Computed values

[r2SCAN+U] olivine cobalt(III) phosphate: volume = 11.2 Å³ per atom
[r2SCAN+rVV10] Ag2P2O5F2 (C2/c): volume = 13.1 Å³ per atom